Computed values

## LaPd₂SbAs (P4/nmm)
AM05 results
density of states within about 0.2 eV of the Fermi level: 0.340 states/eV per atom

## Ru₂Te₃ (R-3)
AM05 results
density of states within about 0.2 eV of the Fermi level: 0.788 states/eV per atom

## molybdenum disulphide (R-3m)
TM results
density of states within about 0.2 eV of the Fermi level: 0.477 states/eV per atom
mean Fermi velocity: 3.364 10⁵ m/s

## TbCuAs₂ (P4/nmm)
DFT-PBEsol results
density of states within about 0.2 eV of the Fermi level: 1.965 states/eV per atom
spin polarisation near the Fermi level: -86.12 %
largest spin moment on one atom: 5.920 μB

## Ca₂Ir₃As₄ (P4mm), uniaxially strained by +1.5% along [001], zero transverse strain
MS2 results
remark: doubtful
density of states within about 0.2 eV of the Fermi level: 0.397 states/eV per atom

## PbCd₂SnTe₄ (Pmmm)
HSE12s results
density of states within about 0.2 eV of the Fermi level: 0.131 states/eV per atom

## Sc₅Co₄Sn (P4/mmm)
LDA (VWN) results
density of states within about 0.2 eV of the Fermi level: 0.577 states/eV per atom
largest spin moment on one atom: 0.000 μB

## VRuFePt (Pmmm)
WC results
remark: doubtful
density of states within about 0.2 eV of the Fermi level: 0.877 states/eV per atom
mean Fermi velocity: 3.388 10⁵ m/s
spin polarisation near the Fermi level: -9.94 %
largest spin moment on one atom: 2.306 μB

## GdLi₂Au₃ (P4/mmm)
HSEsol results
density of states within about 0.2 eV of the Fermi level: 0.353 states/eV per atom
spin polarisation near the Fermi level: 11.41 %
largest spin moment on one atom: 7.177 μB

## Hf5Pd (Cmmm), +0.5% uniaxial strain along [100]
DFT-PBEsol results
density of states within about 0.2 eV of the Fermi level: 1.186 states/eV per atom
energy relative to the unstrained cell: 0.141 meV/atom
uniaxial stress, positive in tension: 0.512 GPa

## La₂Ni₄Sb₂CN (C2/m), under uniaxial strain of -0.75% in the [010] direction
r2SCAN+SOC results
density of states within about 0.2 eV of the Fermi level: 0.676 states/eV per atom

## Hf₄PtPd (P4/mmm), biaxially strained by +1.5% in the (001) plane
DFT-PBEsol results
density of states within about 0.2 eV of the Fermi level: 0.512 states/eV per atom
energy relative to the unstrained cell: 5.003 meV/atom
mean in-plane stress, positive in tension: 3.076 GPa

## W₃Mo₅ (Imm2)
DFT (LDA) results
density of states within about 0.2 eV of the Fermi level: 0.560 states/eV per atom

## LaPt₂GeSb (P4/nmm)
DFT-r2SCAN results
density of states within about 0.2 eV of the Fermi level: 0.353 states/eV per atom

## Cu₆GaSb (Pmm2), shear strain of +6.75% between the [001] and [100] directions
DFT-r2SCAN results
density of states within about 0.2 eV of the Fermi level: 0.259 states/eV per atom
energy relative to the unstrained cell: 9.712 meV/atom
shear stress: 3.571 GPa

## Mn2ClI5 (Amm2)
optPBE-vdW results
density of states within about 0.2 eV of the Fermi level: 0.657 states/eV per atom
spin polarisation near the Fermi level: 98.48 %
largest spin moment on one atom: 3.780 μB

## TaTiPtSe6 (Cm), at 0.5 GPa
r2SCAN+rVV10 results
density of states within about 0.2 eV of the Fermi level: 0.513 states/eV per atom

## Mn2CoPt2Ni (P4mm)
DFT-r2SCAN results
remark: not the ground state
density of states within about 0.2 eV of the Fermi level: 0.646 states/eV per atom
spin polarisation near the Fermi level: -54.50 %
shear modulus (Hill average): 75.39 GPa
Young's modulus (Hill average): 198.8 GPa
elastic constant C11: 300.9 GPa
elastic constant C12: 98.19 GPa

## corundum-type vanadium(III) oxide (R-3c)
r2SCAN+SOC results
density of states within about 0.2 eV of the Fermi level: 0.509 states/eV per atom
largest spin moment on one atom: 1.906 μB
largest orbital moment on one atom, in size: 0.030 μB
observed: ordered moment = 1.2 μB (for V)

## MoFeIr₂ (Pmmm), cell parameters taken from CrFeIr₂
AM05 results
density of states within about 0.2 eV of the Fermi level: 0.773 states/eV per atom
mean Fermi velocity: 4.195 10⁵ m/s
spin polarisation near the Fermi level: 10.31 %
largest spin moment on one atom: 1.939 μB

## Si₅CSn₄ (R3m), biaxially strained by +0.5% in the (11-20) plane
DFT (LDA) results
density of states within about 0.2 eV of the Fermi level: 0.082 states/eV per atom

## WIrNi₄ (F-43m), biaxially strained by -1.5% in the (001) plane
optB88-vdW results
density of states within about 0.2 eV of the Fermi level: 1.031 states/eV per atom

## V₃FeAl₂C₂ (P3m1)
SCAN+rVV10 results
density of states within about 0.2 eV of the Fermi level: 0.417 states/eV per atom
spin polarisation near the Fermi level: -22.45 %
largest spin moment on one atom: 1.750 μB

## BaPdBN (P4/nmm)
DFT-PBEsol results
density of states within about 0.2 eV of the Fermi level: 0.165 states/eV per atom